DFT-HSE06 gives GdSiO [C2/m] (+1% uniaxial strain along [11-20]) a volume of 17.9 Å³ per atom.
TM predicts that PbGe [P6$_3$mc] (remark: doubtful: the cell isn't fully relaxed) has a volume of 31.3 Å³ per atom.
DFT-PBEsol gives BaPtTe$_6$ [P-1] a volume of 38.4 Å³ per atom.
r2SCAN+SOC predicts that SrMgSn2Al [I-4m2] has a volume of 27.1 Å³ per atom.